crystal & symmetry & case & functional & result \\
\hline
tetragonal La4PSe3 & I4/mmm, tetragonal & +2.25% biaxial strain in the (001) plane, other dimensions held & r2SCAN+D3(BJ)-ATM & average DOS within approximately ±0.2 eV of the Fermi level 0.517 states/eV per atom \\
tetragonal AlCd4Hf5 & P4/mmm, tetragonal & +1% biaxial strain in the (001) plane & HISS & average DOS within approximately ±0.2 eV of the Fermi level 0.705 states/eV per atom; mean in-plane stress σ_∥ (positive = tensile) 0.680 GPa \\
Ba4Ga & I4/m & - & r2SCAN+SOC & average DOS within approximately ±0.2 eV of the Fermi level 0.832 states/eV per atom \\
Ni2PdSn2 & P3m1 & +0.5% biaxial strain in the (0001) plane & GGA-PBEsol & average DOS within approximately ±0.2 eV of the Fermi level 0.449 states/eV per atom; strain energy per atom 0.707 meV atom⁻¹; mean in-plane stress σ_∥ (positive = tensile) 1.521 GPa \\
tetragonal Tl4Se5Te & I4/m, tetragonal & - & r²SCAN & average DOS within approximately ±0.2 eV of the Fermi level 0.513 states/eV per atom \\
tetragonal Ga2ZnIr2Co2Cr & P4mm, tetragonal & - & HISS & average DOS within approximately ±0.2 eV of the Fermi level 0.207 states/eV per atom; spin polarisation in the vicinity of the Fermi level -7.74 %; highest spin moment of any atom 3.729 μ_B \\
trigonal Co2AsO6 & P-31m, trigonal & - & LDA & average DOS within approximately ±0.2 eV of the Fermi level 0.647 states/eV per atom; spin polarisation in the vicinity of the Fermi level -48.02 %; highest spin moment of any atom 0.377 μ_B \\
PdPtLiZn & I4/mmm & - & HSE & average DOS within approximately ±0.2 eV of the Fermi level 0.167 states/eV per atom; Hill shear modulus 58.40 GPa; E_Hill 151.3 GPa; stiffness matrix element C11 210.2 GPa; stiffness matrix element C12 58.84 GPa; stiffness matrix element C13 93.98 GPa \\
IrPt & I41/amd & on the lattice of IrCo & OFR2 & average DOS within approximately ±0.2 eV of the Fermi level 0.825 states/eV per atom; ⟨v_F⟩ 5.926 10⁵ m/s \\
TaPd & P4/nmm & +3% biaxial strain in the (001) plane, other dimensions held & OFR2 & average DOS within approximately ±0.2 eV of the Fermi level 0.573 states/eV per atom; ⟨v_F⟩ 4.301 10⁵ m/s; strain energy per atom 42.25 meV atom⁻¹; mean in-plane stress σ_∥ (positive = tensile) 13.15 GPa \\
triclinic Cu4PtCo2 & P1, triclinic & - & r²SCAN & average DOS within approximately ±0.2 eV of the Fermi level 0.518 states/eV per atom; spin polarisation in the vicinity of the Fermi level -46.52 %; highest spin moment of any atom 1.958 μ_B \\
monoclinic AuPd3Cr & C2/c, monoclinic & spins alternating (001) planes & r2SCAN-L & average DOS within approximately ±0.2 eV of the Fermi level 0.875 states/eV per atom; highest spin moment of any atom 3.327 μ_B \\
Cu4In2Sn & R-3m & at 12 GPa & r²SCAN & average DOS within approximately ±0.2 eV of the Fermi level 0.313 states/eV per atom \\
Pt2AgCu3Al2 & R3m & - & LAK & average DOS within approximately ±0.2 eV of the Fermi level 0.273 states/eV per atom \\
cubic CuCo & Pm-3m, cubic & at 10 GPa & r²SCAN & average DOS within approximately ±0.2 eV of the Fermi level 0.801 states/eV per atom; ⟨v_F⟩ 3.938 10⁵ m/s; spin polarisation in the vicinity of the Fermi level -63.31 %; highest spin moment of any atom 1.736 μ_B; enthalpy relative to the P-3m1 phase 267.6 meV atom⁻¹ \\
cubic InPdMn2 & F-43m, cubic & - & LDA (VWN) & average DOS within approximately ±0.2 eV of the Fermi level 0.719 states/eV per atom; ⟨v_F⟩ 3.103 10⁵ m/s; spin polarisation in the vicinity of the Fermi level -2.02 %; highest spin moment of any atom 3.478 μ_B \\